Crystal	Space group	Case	Theory	Remark	Result
Cu$_{2}$In	Cmcm	neutral Cu vacancy defect, supercell of 36 atoms, under copper-rich conditions	DFT (PBEsol)	-	defect formation energy 0.50 eV
BaCo$_{2}$Si$_{2}$	I4/mmm	substitutional Ni impurity at the Si site, 1/10 substitution	r²SCAN+rVV10	doubtful: this method may have relaxed the cell to another structure than the given one	density of states within about 0.4 eV of the Fermi level 0.661 states/eV per atom
molybdenum diphosphide	Cmc2$_{1}$	substitutional Se impurity at the Mo site, 1/12 substitution	hybrid DFT (HSE06)	-	density of states within about 0.4 eV of the Fermi level 0.116 states/eV per atom
Mn2Co3Ni3	P4mm	neutral N interstitial, 32-atom cell, from the pure elements	PET-OMat-S (machine-learned potential)	-	defect formation energy -0.20 eV
chalcopyrite-ordered InGaAs$_{2}$(1 1 0) surface	-	film thickness 12.5 Å	DFT (PBEsol)	-	surface energy 0.62 J/m2
fcc titanium	-	substitutional Mn dopant, 1/27 substitution	MACE-MPA-0 (machine-learned potential)	-	substitution energy 0.27 eV
GdRhSi(1 1 0) surface	Pnma	film thickness 7.3 Å	hybrid DFT (HSE06)	-	net moment 2.57 μB/atom
Sc$_{2}$ZrGa$_{2}$	-	(101) surface slab, roughly 12 angstroms thick, using the ordered phase's crystallographic axes, outermost gallium atoms replaced by indium	DFT (PBEsol)	-	mean distance to the nearest neighbour 2.758 Å; height between the outermost atoms 11.68 Å; distance from a replaced site to the nearest atom of the rest of the film 2.700 Å
SrNi$_{2}$P$_{2}$(1 0 0) surface	I4/mmm	film thickness 3.9 Å	HISS	-	electron affinity 4.51 eV
ZrSHBr	-	neutral S on the Br site in a sheet, 48 atoms/cell	optB86b-vdW	-	net spin moment of the cell 1 μB; largest spin moment on one atom 0.045 μB
Pt$_{5}$Pd$_{3}$	R$\bar{3}$m	neutral Pt vacancy defect (site 1 of 3), 32 atoms/cell	DFT (r2SCAN)	-	density of states within about 0.4 eV of the Fermi level 1.528 states/eV per atom
AgCu2PSe4	I-42m	Mn substituting for Cu, 1 in 8	mTASK	doubtful: the moment doesn't fit the electron count, so bands are partly filled on this k-mesh	net spin moment of the cell 4.367 μB; largest spin moment on one atom 4.487 μB
Pd$_{4}$In$_{3}$Al	P4/mmm	-	SevenNet-0 (machine-learned potential)	-	bulk modulus 132 GPa
Mg$_{6}$In$_{2}$N	Fm$\bar{3}$m	-	r²SCAN+D3(BJ)-ATM+SOC	-	volume 18.8 Å³/atom
cobalt phosphoselenide(1 0 0) surface	P2$_{1}$/c	film thickness 16.6 Å	BEEF-vdW	-	electron affinity 4.92 eV
YbZnPb	P6$_{3}$mc	-	DFT (PBEsol)	-	computed band gap 0.00 eV